First-principles data

Mo native oxide, modeled as a-MoO3 with 4.1 OH/nm², (1-ethyl-1,4-cyclohexadiene)(ethylbenzene)ruthenium adsorbed, 1.46 nm² supercell; optB88-vdW//r2SCAN+rVV10 (remark: not checked against measurements; one patch of a glass that a learned potential made); molecular adsorption energy (negative if bound): -2.38 eV
O-covered TiN(111) (1 ML O in the sites the next N layer would occupy), 1/3 of the O carrying H, tetrakis(ethylmethylamido)hafnium adsorbed, 1.62 nm² supercell; rev-vdW-DF2//r2SCAN+rVV10 (remark: not checked against measurements); molecular adsorption energy (negative if bound): -1.06 eV
methylated amorphous SiO2 (a model of SiOCH), with 2.8 Si-CH3 and 1.4 OH per nm², carrying the product of O-H* + Mo(C6H6)2 → O-Mo(C6H6)(C6H6·H)*, H2 adsorbed, 1.45 nm² cell; rev-vdW-DF2//r2SCAN+rVV10 (remark: not checked against measurements; one patch of a glass that a learned potential made; the slab may have a lower form); molecular adsorption energy (negative if bound): -0.07 eV
a-Si3N4 slab terminated by NH2 (4.3 nm⁻²) and NH (4.3 nm⁻²), MoCl5 adsorbed on a full inhibitor layer of phenol (bound by phenol → C6H5O* + H*; 1.7 per nm²), less one molecule per cell,, 1.16 nm² supercell; optB88-vdW//r2SCAN+rVV10 (remark: not checked against measurements; its electronic state is in doubt; one patch of a glass that a learned potential made; the slab has a lower form); molecular adsorption energy (negative if bound): -1.70 eV
bare W(110), (tert-butyl)(dimethylamino)dimethylsilane adsorbed, 1.13 nm² cell; rev-vdW-DF2//r2SCAN+rVV10 (remark: this method missed its lab check on desorption); molecular adsorption energy (negative if bound): -0.95 eV
a-HfO2 slab with 6.7 surface OH per nm², (dimethylamino)dimethyl(octyl)silane adsorbed, 2.39 nm² supercell; ωB97M-V//r2SCAN+rVV10 (remark: not checked against measurements; includes a rearrangement of the surface; one patch of a glass that a learned potential made); molecular adsorption energy (negative if bound): -1.87 eV
GaN(0001) with θ(OH) = 0.75 and θ(H2O) = 0.25 per top-layer Ga atom, bis(ethylcyclopentadienyl)ruthenium adsorbed, 1.05 nm² supercell; optB88-vdW//r2SCAN+rVV10 (remark: not checked against measurements; the polar slab has an unscreened field; the slab has a lower form); molecular adsorption energy (negative if bound): -1.00 eV
clean Cu(111), H2 adsorbed on a full inhibitor layer of CF3COOH (bound by CF3COOH → C2O2F3* + ½ H2; 6.1 per nm²), 1.48 nm² supercell; r2SCAN+rVV10 (remark: this method missed its lab check on layers' densities and losses); molecular adsorption energy (negative if bound): -0.04 eV
clean Ru(0001), tris(acetylacetonato)rhodium adsorbed on a full inhibitor layer of aniline (bound by aniline → C6H6N* + ½ H2; 1.9 per nm²), 1.57 nm² supercell; r2SCAN+rVV10 (remark: not checked against measurements); molecular adsorption energy (negative if bound): -1.03 eV
Ru(0001) surface covered by disordered RuO2 with 3.8 OH/nm² (Ru native-oxide model), HfCl4 adsorbed on a full inhibitor layer of butanethiol (bound by BuSH + OH* → C4H9S* + H2O; 3.8 per nm²), less one molecule per cell,, 1.57 nm² supercell; r2SCAN+rVV10 (remark: not checked against measurements; includes a rearrangement of the surface; its electronic state is in doubt; one patch of a glass that a learned potential made; the reference layer relaxed to a lower form); molecular adsorption energy (negative if bound): -1.76 eV
clean Pt(111), tricarbonyl(trimethylenemethane)ruthenium adsorbed on a full inhibitor layer of butylphosphonic acid (bound by BuPO3H2 → PC4H10O3* + ½ H2; 4.8 per nm²), 1.67 nm² supercell; r2SCAN+rVV10 (remark: not checked against measurements); molecular adsorption energy (negative if bound): -0.37 eV
clean Co(0001), H2 adsorbed on a full inhibitor layer of acetylacetone (enol) (bound by Hacac → C5H7O2* + ½ H2; 2.7 per nm²), 1.47 nm² supercell; rev-vdW-DF2//r2SCAN+rVV10 (remark: r2SCAN+rVV10 missed its lab check on layers' densities and losses); molecular adsorption energy (negative if bound): -0.08 eV
amorphous Al2O3 with 7.2 OH per nm², bis(acetylacetonato)dioxomolybdenum adsorbed on a full inhibitor layer of acetylacetone (enol) (bound by Hacac + OH* → C5H7O2* + H2O; 3.6 per nm²), 1.11 nm² cell; HSE06-D3(BJ)//r2SCAN+rVV10 (remark: not checked against measurements; crowded by its periodic images; one patch of a glass that a learned potential made; the slab has a lower form); molecular adsorption energy (negative if bound): -0.85 eV
clean c-TaN(100), distorted, MoCl5 adsorbed on a full inhibitor layer of pyridine (bound by pyridine → C5H4N* + ½ H2; 5.2 per nm²), 1.54 nm² supercell; optB88-vdW//r2SCAN+rVV10 (remark: not checked against measurements; the adsorbed precursor is ionized, so this holds only at about one per cell; the ideal slab's distortion is peculiar to this cell; the reference layer relaxed to a lower form); molecular adsorption energy (negative if bound): -2.31 eV
amorphous WO3 with 4.1 OH per nm² (a model of tungsten's native oxide), HfCl4 adsorbed on a full inhibitor layer of trimethoxy(propyl)silane (bound by Si(nPr)(OMe)3 + H* → SiC5H13O2* + CH4O; 2.0 per nm²), 1.46 nm² cell; HSE06-D3(BJ)//r2SCAN+rVV10 (remark: not checked against measurements; one patch of a glass that a learned potential made); molecular adsorption energy (negative if bound): -0.98 eV